r2SCAN meta-GGA run on LiBr, film with its surfaces parallel to the (001) planes, about 14 Å thick finished: electron affinity = 1.06 eV
PBE+D3(BJ) run on tetragonal BaCdSbF (P4/nmm, no. 129), (100) surface plane, 9.3 Å film finished: electron affinity = 2.35 eV
DFT (PBEsol) run on polar orthorhombic ZrO2, (100) surface plane, 5.3 Å film finished: electron affinity = 3.60 eV; vs lab value: ZrO2 (phase not stated): electron affinity = 2.5 eV
DFT (PBE) run on monoclinic HfGeN2O (Cc, no. 9), (010) surface plane, 6.2 Å film finished: electron affinity = 3.16 eV
DFT (PBEsol) run on tetragonal NiS (P42/mmc, no. 131), (101) surface plane, 8.5 Å film finished: electron affinity = 5.17 eV
DFT (PBEsol) run on Mo3TlTe3 (P63/m), (0001) surface, 9.1 Å film finished: electron affinity = 4.37 eV
PBE0@PBE run on rhombohedral InGaSSe (R3m, no. 160), freestanding sheet, 2 layers (remark: doubtful) finished: electron affinity = 4.09 eV
HSE03 run on zinc-blende InSb (F-43m), (110) surface, 9.4 Å film finished: electron affinity = 3.72 eV; vs lab value: electron affinity = 4.59 eV (single crystal, (110) face, photoelectric threshold minus gap)
DFT (PBEsol) run on karrooite (MgTi2O5) (Cmcm), (001) surface, 5.0 Å film finished: electron affinity = 3.23 eV
PBE+D3(BJ) run on orthorhombic ordered Ga0.5Al0.5N (Pmn21, no. 31), (100) surface plane, 6.3 Å film finished: electron affinity = 3.53 eV
rev-vdW-DF2 run on monoclinic SnGeSb4Te8 (P2/m, no. 10), freestanding sheet, 2 layers finished: electron affinity = 4.44 eV
DFT (PBEsol) run on rock-salt MgO, (001) surface plane, 12.6 Å film finished: electron affinity = 1.58 eV; vs lab value: MgO (Fm-3m): electron affinity = 1 eV
DFT-LDA run on rhombohedral GeSb2Se4 (R3m, no. 160), freestanding sheet, 1 layer (remark: doubtful) finished: electron affinity = 5.90 eV
DFT (PBEsol) run on 3C-SiC (F-43m, no. 216), (110) surface plane, 7.7 Å film, hydrogen-capped finished: electron affinity = 3.18 eV
HSE06@PBE run on zinc-blende BP (F-43m), (110) surface, 16.1 Å film finished: electron affinity = 4.72 eV
HSEsol run on SnS2, freestanding sheet finished: electron affinity = 5.13 eV
r2SCAN meta-GGA run on β-CdH2O2, freestanding sheet, 2 layers finished: electron affinity = 1.94 eV
PBE+D3(BJ) run on tetragonal MgPbO2 (P4mm, no. 99), freestanding sheet, 2 layers (remark: doubtful) finished: electron affinity = 2.08 eV
DFT-LDA run on zinc-blende Si0.5Ge0.5 (F-43m, no. 216), (110) surface plane, 9.8 Å film, hydrogen-capped finished: electron affinity = 3.64 eV
DFT-LDA run on TiCrCl6, freestanding sheet finished: electron affinity = 5.36 eV
DFT (PBE) run on zircon-type BNbO4, (110) surface plane, 6.5 Å film finished: electron affinity = 4.96 eV
r2SCAN meta-GGA run on zinc-blende GaSb (F-43m, no. 216), (110) surface plane, 8.6 Å film finished: electron affinity = 3.98 eV; vs lab value: electron affinity = 4.06 eV (single crystal, (110) face, photoelectric threshold minus gap)
PBE+D3 run on trigonal MgZn5O6 (P31m, no. 157), (10-10) surface plane, 9.7 Å film finished: electron affinity = 4.72 eV
DFT (PBE) run on monoclinic MgSiO3 (C2/m, no. 12), (100) surface plane, 5.2 Å film finished: electron affinity = 3.35 eV
DFT (PBEsol) run on tetragonal GeSc2Te4 (I-4m2, no. 119), (100) surface plane, 8.7 Å film finished: electron affinity = 4.24 eV
PBE0@PBE run on alpha-PbO (P4/nmm, no. 129), freestanding sheet, 1 layer finished: electron affinity = 1.48 eV
DFT (PBEsol) run on rhombohedral ordered ZnS0.5Te0.5 (R3m, no. 160), (11-20) surface plane, 4.0 Å film finished: electron affinity = 3.08 eV
DFT (PBEsol) run on PbCdSeTe (R3m), (11-20) surface, 6.4 Å film finished: electron affinity = 3.24 eV
DFT (PBEsol) run on tetragonal Mg2SnSiN4 (I-4, no. 82), (100) surface plane, 4.7 Å film finished: electron affinity = 3.59 eV
DFT-LDA run on hexagonal InS (P63/mmc, no. 194), freestanding sheet, 3 layers finished: electron affinity = 4.95 eV
DFT (PBE) run on wurtzite CdS, (11-20) surface plane, 8.4 Å film finished: electron affinity = 4.29 eV; vs lab value: CdS (P63mc): electron affinity = 4.5 eV (approximate value)
DFT-LDA run on orthorhombic Al5P2As2Sb (Imm2, no. 44), (010) surface plane, 4.0 Å film finished: electron affinity = 3.79 eV